clean Mo(110) surface after uptake of 1.2 Cl atoms/nm², reaction Cl(g) → Cl(surface), 0.84 nm² cell by rev-vdW-DF2//r2SCAN+rVV10 (remark: r2SCAN+rVV10 missed its lab check) -> mean reaction energy (from zero up to this coverage) -4.43 eV